Computed values

antiferrodistortive strontium titanium oxide, Mg(Ti)–F(O) pair, charge 0, spin 1/2, on the O site with 4 Sr and 2 Ti at a mean 2.49 Å, about C1 symmetry, nucleus: O with 2 Ti at 1.92 to 2.07 Å and 2 Sr at 2.62 to 2.72 Å, 2.57 Å from the atom with the most spin
functional: HSE06
remark: this charge is never the stable one; some of the distortion may be the host's own
principal ¹⁷O hyperfine value (smallest in size): 4.14 MHz
principal ¹⁷O hyperfine value (middle in size): 4.66 MHz
principal ¹⁷O hyperfine value (largest in size): -66.6 MHz
core-polarization part of the isotropic ¹⁷O hyperfine coupling: 20.7 MHz

interstitial B at the coincidence interface of tetragonal MoSi2(110) with bcc Ta(110), 1.06 nm² of interface per solute atom, supercell with 3:7 surface cells, rotation angle 24.7°, in-plane strains in Ta of 1.4% and -3.1%
functional: PBEsol
remark: the same calculation in r2SCAN missed its lab check; an idealized interface, with no sites tried inside the Ta; the conductor would break within itself first
Rice-Wang change in the work of separation per solute atom (negative if embrittling) (solute on the MoSi2 fracture surface): 0.81 eV

reaction Cu(P(CH3)3)(acac)* → Cu(CH3C(O)CHC(CH2)O)(P(CH3)3)* + H* on Al-terminated θ-CuAl2(001) precovered with 16.4 H per nm², 1.83 nm² cell, acac: acetylacetonate
functional: harmonic transition-state theory on r²SCAN+rVV10//rev-vdW-DF2
remark: the same calculation in rev-vdW-DF2 missed its lab check on clean surfaces' barriers; the surface itself rearranges; a bond is so stretched that an adsorbate may be little more than its pieces; the layer rearranges into a higher form than its reference, and a lower one may exist; an adsorbed state may be short-lived; it may split as it lands; may include a further rebuilding of the surface; a lower path, on which other bonds change too, may exist; may be too fast, as any rise to the separated fragments isn't counted
log10 of the forward rate constant in s⁻¹ (200 °C): -7.0
log10 of the forward rate constant in s⁻¹ (300 °C): -3.5
log10 of the forward rate constant in s⁻¹ (400 °C): -1.0

amorphous Ga-Zn oxide (Ga:Zn = 1:5), O atom (neighbours Ga at 1.86 Å (which has 4 O), Zn at 1.99 Å (4 O), Zn at 1.99 Å (2 O), Zn at 2.14 Å (5 O); 3.02 Å from the defect) at an O vacancy holding one H (charge 0; as H on metal; the missing O was bonded to 2 Ga and 1 Zn; nearest metals Ga at 1.7 Å, Zn at 2.0 Å, Ga at 2.9 Å, Zn at 3.0 Å and Zn at 3.3 Å)
functional: r²SCAN
remark: a learned potential made the glass; it may ionize in a larger cell; this form is never the stable one in HSE06
net s spin on the atom (in its PAW sphere): 0.007 electrons
net p spin on the atom (in its PAW sphere): 0.030 electrons

amorphous ternary oxide containing indium and gallium in a mole ratio of 1 to 2, Ga atom (bonded to 4 O; 3.88 Å from the defect) at an O vacancy (charge 0; the missing O was bonded to 3 Ga; nearest metals Ga at 1.6 Å, Ga at 2.0 Å, Ga at 2.1 Å, In at 3.3 Å and Ga at 3.4 Å)
functional: HSE06 on r²SCAN geometries
remark: such values missed their lab check; a learned potential made the glass; includes a lasting rearrangement of the glass
quadrupole coupling C_Q of ⁷¹Ga: -18.6 MHz

amorphous ternary oxide containing gallium and zinc in a mole ratio of 5 to 1, Ga atom (bonded to 4 O; 3.04 Å from the defect) (the lower in coupling of 2 such) at an O vacancy holding two H (charge 0; as two H on metals; the missing O was bonded to 3 Ga; nearest metals Ga at 1.8 Å, Ga at 2.1 Å, Ga at 2.2 Å, Ga at 3.1 Å and Zn at 3.4 Å)
functional: LAK on r²SCAN geometries
remark: such values missed their lab check; a learned potential made the glass; the sign means little, as η is near 1
quadrupole coupling C_Q of ⁷¹Ga: 9.8 MHz

BaF2(111) slab, ligand transfer F* + BCl3 → Cl* + BFCl2, which hands Cl to a top Ba atom (originally bonded to 7 F), 1.48 nm² surface cell
functional: RPBE//r²SCAN+rVV10
remark: r2SCAN+rVV10 missed its lab check on barriers; a lower path may exist; the saddle may be that of another motion
activation barrier (from the adsorbed state): -0.03 eV
transition-state energy (relative to the separated reactants): -0.49 eV
reverse barrier (from the adsorbed products): 0.08 eV

amorphous HfO2 (6.7 OH per nm²) after substitution of Br for OH at 0.8 per nm², recoil ejection of Br from the surface, outermost Br coordinated to 1 Hf of the surface, kicked straight out along the normal, lateral cell area 1.19 nm², 0 K
functional: HSE06 on r²SCAN geometries
remark: not checked against measurements; a learned potential made the glass
frozen-atom removal energy (to take neutral Br far away with every atom frozen): 5.13 eV

reaction Sc(Me-amd)3(g) + SiH3Cl(g) → ScSi(s) + 3 C2H4(g) + 6 HCN(g) + 11/2 H2(g) + HCl(g), Me-amd: N,N'-dimethylacetamidinate
functional: rev-vdW-DF2
remark: this method missed its lab check, putting depositions too far uphill
electronic reaction energy: 15.20 eV
reaction free energy with each gas at 1 bar (200 °C): 4.39 eV
reaction free energy with each gas at 1 bar (300 °C): 2.50 eV
reaction free energy with each gas at 1 bar (400 °C): 0.60 eV

ruthenium monoaluminide [Pm-3m, cubic], Cd(Al) center
functional: r²SCAN
remark: not checked against measurements
solution energy (against bulk Cd and bulk Al): 3.13 eV

gaseous Re(SiClF2)Cl4
functional: ωB97M-V//ωB97X-D3(BJ)
remark: the singlet is spin-contaminated, so the true gap may be twice this; strong spin-orbit coupling is left out
energy of the singlet relative to the triplet: 29.5 kJ/mol

3C-carborundum [F-43m, cubic], H(i)–V(C) pair, 3C polytype, charge +1, Cs but nearly C2v symmetry, local vibrational mode: the highest of 2, mainly a stretch of Si-H
functional: HSE06 at r²SCAN's lattice
remark: rough, as the stretch pulls hard on its neighbours
harmonic wavenumber (90-site cell, one k-point): 1481 cm-1

rearranged OH-terminated amorphous Al2O3 after adsorption of 3.6 HF/nm², 1.11 nm² surface cell
functional: r²SCAN+rVV10
remark: a rebuilt layer, which a real surface needn't reach; one patch of a glass that a learned potential made
highest occupied level of the slab's upper half (relative to vacuum): -7.18 eV
lowest unoccupied level of the slab's upper half (relative to vacuum): -2.37 eV

the aqueous oxidation of the Si-Si bond of Si(SiH3)F2-SiH3 (a cluster model of silicon) by H2O2, 1 further explicit water, etchant at 1 mol/L, multistep oxidation
functional: ωB97M-V/SMD//B3LYP-D4
remark: this method missed its lab check; a structure keeps a stray imaginary mode
Gibbs energy of the third transition state relative to the separated reactants (Si-O forms, Si-Si breaks, O-O breaks and H transfer, 25 °C): 75.3 kJ/mol

gas-phase oxidative addition Rh(EtCp)(CO) + HF → RhH(EtCp)F(CO)
functional: PW6B95-D3(BJ)//ωB97X-D3(BJ)
remark: the same calculation in ωB97M-V missed its lab check on transition metals' reaction enthalpies
reaction enthalpy at 298 K: -69.2 kJ/mol

a free-standing (101) film of 6 cation layers cut from tetragonal (P42/nmc) Hf0.5Zr0.5O2, indexed on a 3.6 × 3.6 × 5.2 Å cell, Hf and Zr in alternate planes, bare, doped with 2 Dy for Hf and 1 O vacancy per 45 Å² cell, dopants in the second cation layer
functional: PBEsol on r²SCAN+rVV10 geometries
remark: the same calculation in r2SCAN+rVV10 missed its lab check; the doped film is only metastable with the dopants in the middle; includes a rearrangement of a face with the dopants in the middle
segregation energy from the film's middle (negative if favorable): -0.485 eV per Dy